reaction RuO(PhEt)* → Ru(PhEt)* + O* on Ru(0001), PhEt: ethylbenzene by RPBE//rev-vdW-DF2 (remark: this method puts whole depositions too far uphill) => energy of reaction with all species adsorbed separately -0.48 eV
surface reaction CH₃NH₂_ads → CH₃_ads + NH₂_ads over Mo(110) by rev-vdW-DF2 (remark: not checked against measurements) => energy of reaction with all species adsorbed separately -1.22 eV
amorphous SiO2 with 4.1 OH per nm², reaction O-H* + MoO2Cl2 → O-MoO2Cl* + HCl at a full inhibitor layer of butylphosphonic acid (bound by BuPO3H2 + OH* → PC4H10O3* + H2O; 3.4 per nm²), less one molecule per cell,, 1.45 nm² cell by rev-vdW-DF2//r²SCAN+rVV10 (remark: not checked against measurements; one patch of a glass that a learned potential made; the separated products may be too high; the slab has a lower form) => ΔE, separated reactants → separated products -0.08 eV
adsorbate-free Rh(111), etch step Cl2(g) → 2 Cl (each on 3 Rh) (Cl2 breaking its Cl-Cl bond), 0.99 nm² cell by RPBE//r²SCAN+rVV10 (remark: not checked against measurements; its electronic state is in doubt; r2SCAN+rVV10's magnetism here may be an artefact) => reaction energy from the separated reactants to the product -3.20 eV
surface reaction CCCHCO_ads → CHCO_ads + C2_ads over W(110) by rev-vdW-DF2 (remark: not checked against measurements) => energy of reaction with all species adsorbed separately -0.90 eV
elementary step SiBrI₃* + * → SiI₃* + Br* on NbSi₂(10-12) with Si termination by r²SCAN+rVV10//rev-vdW-DF2 (remark: not checked against measurements) => energy of reaction with all species adsorbed separately -1.59 eV